| Formula | Space group | Functional | Formation energy [eV per atom] |
|---|---|---|---|
| ZnSnSb2 (zinc tin antimonide) | F-43m, no. 216 | r2SCAN+rVV10 | -0.04 |
| Ta(BF4)F4 | I-42m, no. 121 | r2SCAN+rVV10 | -3.19 |
| SrMg3In | C2/m | DFT (r2SCAN) | -0.20 |
| Zn5FeScO8 | R3m, no. 160 | r2SCAN+U | -2.07 |
| NaMg4 | P-3, no. 147 | DFT (r2SCAN) | 0.02 |
| ZnCrO3 | P-1 | r2SCAN+U | -1.88 |
| CaRu2O6 | P-31m, no. 162 | hybrid DFT (HSE06) | -1.49 |
| FeGa4 | I-43d | DFT (r2SCAN) | -0.02 |
| NiTh4N4 | P4/nmm, no. 129 | DFT (r2SCAN) | -1.54 |
| Nb2MoTe4 | I4/mmm | r2SCAN+rVV10 | -0.18 |
| RuP3 | C2/c, no. 15 | r2SCAN+rVV10 | -0.55 |
| CsFeO2 | P4_2/ncm, no. 138 | r2SCAN+U | -1.68 |
| FeSc3O6 | C2 | r2SCAN+U | -3.36 |
| BaGeO2 | Pbcm, no. 57 | DFT (r2SCAN) | -2.28 |
| ZnScGaZrN4 | P3m1 | DFT (r2SCAN) | -1.26 |
| Sc2TiSnO6 | P6_3/mcm, no. 193 | r2SCAN+rVV10 | -3.02 |
| TiNbNi2 | R3m, no. 160 | DFT (r2SCAN) | -0.29 |
| InSi2Sb | Pc, no. 7 | r2SCAN+rVV10 | -0.06 |
| Zn4InP5 | P2_1/m, no. 11 | r2SCAN+rVV10 | -0.25 |
| Ba4SnIr2O12 | R-3m, no. 166 | DFT (r2SCAN) | -2.04 |
| Fe3SnSi | P4/nmm, no. 129 | DFT (r2SCAN) | 0.00 |
| Al2WO6 | P4_2/mnm, no. 136 | hybrid DFT (HSE06) | -2.66 |
| Ga5Ge2 | C2/m, no. 12 | DFT (r2SCAN) | 0.03 |
| MgCrC2O6 | C2/c | r2SCAN+U+rVV10 | -1.92 |